DFT results

r²SCAN run on SmNi2As2 (space group P4/nmm) (remark: 4f moments left out) finished: net magnetization = 0.0 Bohr magnetons per atom
r2SCAN+U run on Na₁₅O₂₀W₄ (space group P1̄) (remark: the magnetic order is undecided) finished: net magnetization = 0.0 Bohr magnetons per atom
HSE06 run on CN₃SrTh₃ (space group I4/mmm) finished: net magnetization = 0.0 Bohr magnetons per atom
r²SCAN run on Nd6Mg3GeSe14 (space group P3) (remark: 4f moments left out) finished: net magnetization = 0.0 Bohr magnetons per atom
r²SCAN run on Fe₂Sb (space group P4/nmm) finished: net magnetization = 0.0 Bohr magnetons per atom
r2SCAN+rVV10 run on Cs2C12Te3 (space group Pm) finished: net magnetization = 0.0 Bohr magnetons per atom
r²SCAN run on Ge₃MgO₉Ti (space group P1̄) finished: net magnetization = 0.0 Bohr magnetons per atom
PBEsol run on Hf₂KN₃ (space group I4/mmm) finished: net magnetization = 0.0 Bohr magnetons per atom
r2SCAN+rVV10 run on Ca₃GeS₂Se₂ (space group P2₁) finished: net magnetization = 0.0 Bohr magnetons per atom
r2SCAN+rVV10 run on Hf₁₆N₃₉Sc₂₂ (space group P3m1) finished: net magnetization = 0.0 Bohr magnetons per atom
r²SCAN run on YMg2TaO6 (space group Pc) finished: net magnetization = 0.0 Bohr magnetons per atom
r²SCAN run on Be₃₁InTe₃₂ (space group P4̄3m) finished: net magnetization = 0.0 Bohr magnetons per atom
r²SCAN run on Na3Cu26 (space group P4/mmm) finished: net magnetization = 0.0 Bohr magnetons per atom
HSE06 run on CsN₂Ta (space group I4̄2d) finished: net magnetization = 0.0 Bohr magnetons per atom
LDA run on CMg₂V₂ (space group P3̄m1) finished: net magnetization = 0.0 Bohr magnetons per atom
r²SCAN run on CuFMgO₄S (space group P1̄) finished: net magnetization = 0.0 Bohr magnetons per atom